{"compound": "the sublimation 1/3 Cu3(C5HF6N2)3(s) → CuC5F6HN2(g) (C5HF6N2 has SMILES FC(F)(F)c1cc(C(F)(F)F)[n-]n1)", "system": "molecular crystal, space group P-1, 2 formula units per primitive cell", "method": "rev-vdW-DF2", "remark": "this method missed its lab check on differences between like compounds; probably too high, as the crystal has no thermal expansion or disorder; a very soft mode may overstate the entropy and pressure", "sublimation entropy at 298 K and 1 bar [J/(mol K)]": 239}
{"compound": "SiO2/Si(001) stack", "system": "O atom (bonded to 2 Si at 1.61 to 1.62 Å with an angle of 139°; 5.7 Å into the amorphous SiO2 from the interface) in a stack", "method": "HSE06 ΔSCF", "remark": "atoms' shifts narrowly missed their lab check; one small model of the interface", "core-level O 1s binding-energy shift (relative to the mean line inside the amorphous SiO2) [eV]": -0.03}
{"compound": "As_Ta in TaSi2(10-12) (Si-terminated, site depth 3.3 Å)", "method": "rev-vdW-DF2", "remark": "this method missed its lab check on pure metals; metastable, as a structure with a displaced host atom lies lower", "substitution energy (As taken from gaseous AsH3 minus 3/2 H2, Ta returned to solid Ta) [eV]": 3.04}
{"compound": "CsCl-type RuAl Σ3 (112)[1-10] symmetric tilt boundary with Zn replacing Al", "system": "solute coverage of 2.29 nm⁻²", "method": "PBEsol + Landauer transport", "remark": "the same calculation in r2SCAN missed its lab check on pure metals' clean boundaries; may not be converged", "specific resistance added to the clean boundary's [fΩ m²]": 0.037, "specific resistance [fΩ m²]": 0.659, "mean electron reflection probability [%]": 47.4, "Landauer conductance per area [×10¹⁵ S/m²]": 0.7197}
{"compound": "amorphous Si3N4, surface groups: 4.3 NH2/nm² + 4.3 NH/nm²", "system": "MoO2Cl2 adsorbed on a full inhibitor layer of acetic acid (bound by AcOH + NH2* → C2H3O2* + NH3; 4.3 per nm²), less one molecule per cell,, cell footprint 1.16 nm², gas pressure set to 10 Pa", "method": "transition-state theory on ωB97M-V//r2SCAN+rVV10", "remark": "not checked against measurements; one patch of a glass that a learned potential made; the slab has a lower form; with estimated vibrations", "log10 of the equilibrium fractional coverage by the intact molecule, ignoring reactions (400 °C)": -3.2}
{"compound": "boron nitride", "space_group": "F-43m, no. 216", "system": "1/6[11-2](111) slip, glide-set plane, 2% in-plane biaxial compression", "method": "LDA on r2SCAN geometries", "remark": "not checked against measurements", "unstable stacking fault energy (relaxed only along the normal) [mJ/m²]": 4338, "fault energy after the whole slip (relaxed only along the normal) [mJ/m²]": 132}
{"compound": "YAG (YAG)", "system": "As_Al, substitutional site 16a, coordination number 6 with O ligands, mean bond length at the site 1.92 Å", "method": "r²SCAN", "distance from the As atom to its nearest neighbour, O (charge +2) [Å]": 1.84, "displacement of the As atom from the lattice site (charge +2) [Å]": 0.00, "distance from the As atom to its nearest neighbour, O (charge 0) [Å]": 2.09, "displacement of the As atom from the lattice site (charge 0) [Å]": 0.01}
{"compound": "Pca2_1 Hf0.5Zr0.5O2(001) ferroelectric capacitor with Ta(001) electrodes under short-circuit boundary conditions", "system": "8 cation layers thick, ordered alloy, bcc Ta strained to match the film, abrupt interfaces, single domain, polarization referenced to cubic fluorite", "method": "LDA on r2SCAN+rVV10 geometries", "remark": "not checked against measurements", "out-of-plane electric field in the film (negative if it opposes the polarization) [MV/cm]": -1.7}
{"compound": "amorphous InGaZnO4 of low density (5.24 g/cm³)", "system": "Ga atom (bonded to 4 O at 1.79 to 1.86 Å), defect-free, quenched sample 5", "method": "r2SCAN with semicore states", "remark": "such values missed their lab check; a learned potential made the glass", "quadrupole coupling C_Q of ⁷¹Ga [MHz]": 16.4}
{"compound": "amorphous oxide with a metal composition of In:Ga:Zn = 1:3:2", "system": "Ga atom (neighbours O at 1.77, 1.80 and 1.88 Å; nearest metal Ga at 2.87 Å; 1.7 Å from the defect) at an O vacancy (charge +1; the missing O was bonded to 3 Ga; nearest metals Ga at 1.7 Å, Ga at 1.9 Å, Ga at 2.2 Å, Ga at 3.4 Å and Ga at 3.5 Å)", "method": "LAK on r2SCAN geometries", "remark": "not checked against measurements; a learned potential made the glass; the isotropic part lacks core polarization; this form is never the stable one in HSE06", "isotropic ⁶⁹Ga hyperfine coupling [MHz]": 340, "principal ⁶⁹Ga hyperfine value (smallest in size) [MHz]": 301, "principal ⁶⁹Ga hyperfine value (middle in size) [MHz]": 303, "principal ⁶⁹Ga hyperfine value (largest in size) [MHz]": 418}
{"compound": "alpha-cristobalite SiO2 (101) surface, single silanol coverage 4.9 /nm²", "system": "reaction O-Hf(NEtMe)3* + HCOOH → O-Hf(NEtMe)2(O2CH)* + HNEtMe (co-reactant's ligand exchange; following O-H* + Hf(NEtMe)4 → O-Hf(NEtMe)3* + HNEtMe; the grafted Hf is bonded to one O and one OH of the surface), surface supercell of 1.63 nm²", "method": "HSE06-D3(BJ)//r2SCAN+rVV10", "remark": "r2SCAN+rVV10 missed its lab check on barriers; a higher saddle may lie on the way; a lower path may exist; other bonds change too; the saddle may be that of another motion", "reverse barrier (from the adsorbed products) [eV]": 1.43}
{"compound": "O vacancy near the monoclinic-ZrO2(001)/amorphous-SiO2 interface", "system": "a-SiO2 side, 0.6 Å from interface 1, local coordination 1 Si + 1 Zr", "method": "HSE06", "remark": "one site in one model; a metastable level; this method missed its lab check; includes rebonding", "vertical level above valence band of monoclinic ZrO2 (charge 0 to +1) [eV]": 1.58, "relaxation energy after the vertical transition (charge 0 to +1) [eV]": 2.39, "mass-weighted displacement ΔQ between the charge states (+1/0) [amu^½ Å]": 13.4}
{"compound": "monoclinic hafnia", "space_group": "P2_1/c, no. 14", "system": "Zr_Hf, spin-1/2 center with charge -1 and roughly C1 symmetry", "method": "r2SCAN on HSE06 geometries", "net spin on all the Hf atoms [electrons]": 0.30, "net spin on all the O atoms [electrons]": 0.32, "net spin on all the Zr atoms [electrons]": 0.38}
{"compound": "GeP3", "space_group": "R-3m", "system": "r2SCAN structure", "method": "LAK + Boltzmann transport with a constant mean free path", "remark": "the same calculation in r2SCAN missed its lab check", "apparent carrier density from the size of the mean Hall coefficient at 295 K [×10²² cm⁻³]": 2.81, "Hall mobility at 295 K per nm of mean free path [cm²/(V s)]": 0.988}
{"compound": "RhZn13", "space_group": "C2/m", "system": "r2SCAN structure, axes c < b < a", "method": "HSE06 + Boltzmann transport with a constant relaxation time", "remark": "the same calculation in r2SCAN missed its lab check on Hall coefficients for a constant mean free path; a component's sign depends on the scattering that is assumed", "ordinary weak-field Hall coefficient at 295 K (negative if electron-like) (averaged over directions) [×10⁻¹⁰ m³/C]": 1.72}
{"compound": "reaction MoCl4* + SiCl3* → MoCl3* + SiCl4* on Si-terminated hexagonal MoSi2(10-11)", "method": "harmonic transition-state theory on rev-vdW-DF2", "remark": "this method missed its lab check on barriers; the surface itself rearranges; only an estimate, as no saddle converged; further bonds break past the saddle", "log10 of the forward rate constant in s⁻¹ (200 °C, per site at unit coverages)": 9.1, "log10 of the forward rate constant in s⁻¹ (300 °C, per site at unit coverages)": 9.7, "log10 of the forward rate constant in s⁻¹ (400 °C, per site at unit coverages)": 10.1, "log10 of the backward rate constant in s⁻¹ (300 °C, per site at unit coverages)": 7.4}
{"compound": "AlN(0001), with NH2 on three in four of the top Al atoms and NH3 on the rest", "system": "reaction N-H* + Mo(NtBu)2(NMe2)2 → N-Mo(NtBu)(NHtBu)(NMe2)2* (Mo(NtBu)2(NMe2)2 = bis(tert-butylimido)bis(dimethylamido)molybdenum), 1.00 nm² cell", "method": "r2SCAN+rVV10", "remark": "not checked against measurements; the polar slab has an unscreened field", "reaction energy (from the separated reactants to the adsorbed products, with the surface annealed) [eV]": 0.62}
{"compound": "zircon-type hafnium silicate", "system": "F_O, charge 0, spin 1/2, about Cs symmetry, nucleus: O with 1 Si at 1.65 Å and 2 Hf at 2.15 to 2.18 Å, 2.65 Å from the atom with the most spin", "method": "r2SCAN on HSE06 geometries", "remark": "this charge is never the stable one; the sign means little, as η is near 1", "quadrupole coupling eQVzz/h of ¹⁷O [MHz]": -2.56}
{"compound": "aqueous cleavage of the Si-H bond of Si(SiH3)(NH2)(OH)-H (a cluster model of silicon with nitrogen) by water", "system": "neat H₂O, associative path, 3 added explicit H₂O", "method": "ωB97M-V/SMD//B3LYP-D4", "remark": "this method missed its lab check; probably overstates the barrier, as another protonated group would leave first", "gas-phase electronic part of the Gibbs energy barrier at 25 °C [kJ/mol]": 137.1, "continuum solvation part of the Gibbs energy barrier at 25 °C [kJ/mol]": -42.8, "zero-point part of the Gibbs energy barrier at 25 °C [kJ/mol]": -12.0, "thermal enthalpy part of the Gibbs energy barrier at 25 °C [kJ/mol]": -3.5, "entropic (-TΔS) part of the Gibbs energy barrier at 25 °C [kJ/mol]": 7.8}
{"compound": "zincblende AlN containing substitutional Mg (4.17 at.%, cation basis) and O (4.17 at.%, anion basis)", "system": "zero pressure, one Al46Mg2N46O2 SQS", "method": "r2SCAN+rVV10", "mean Bader charge of Al [e]": 2.49, "mean Bader charge of Mg [e]": 1.69, "mean Bader charge of N [e]": -2.49, "mean Bader charge of O [e]": -1.78}
{"compound": "gallium nitride", "system": "N_i-N_i pair, charge 0, atom: N with 4 Ga at 1.86 to 2.03 Å, 2.5 Å from the defect", "method": "PBEsol ΔSCF on r2SCAN geometries", "remark": "such values missed their lab check", "core-level N 1s binding-energy shift (relative to the perfect crystal) [eV]": -0.47}
{"compound": "4H-silicon carbide", "system": "F_C-v_Si pair, on a hexagonal C lattice site and a quasi-cubic Si lattice site, total spin moment 1 μB in the 0 charge state and 0 μB in the -1 charge state", "method": "HISS", "remark": "this method missed its lab check", "transition level above valence band (0/-1) [eV]": 2.40, "transition level below conduction band (0/-1) [eV]": 1.28}
{"compound": "PZT 50/50", "space_group": "R3m, no. 160", "system": "Al_Ti", "method": "r2SCAN with HSE06 band edges + a polaron self-interaction correction", "remark": "this method missed its lab check on levels", "zero phonon line (electron capture at charge 0) [eV]": 3.64, "relaxation energy (electron capture at charge 0) [eV]": 1.03, "mean phonon energy (electron capture at charge 0) [meV]": 42, "classical barrier to nonradiative capture (electron capture at charge 0) [eV]": 1.65, "emission width at 300 K (electron capture at charge 0) [eV]": 0.60}
{"compound": "a-Al2O3 with a surface OH coverage of 7.2 per nm²", "system": "isopropoxodimethylaluminium adsorbed on a full inhibitor layer of bis(dimethylamino)dimethylsilane (bound by SiMe2(NMe2)2 + H* → SiC4H12N* + C2H7N; 1.8 per nm²), supercell area of 1.11 nm²", "method": "HSE06-D3(BJ)//r2SCAN+rVV10", "remark": "not checked against measurements; one patch of a glass that a learned potential made; the slab has a lower form", "molecular adsorption energy (negative if bound) [eV]": -1.92}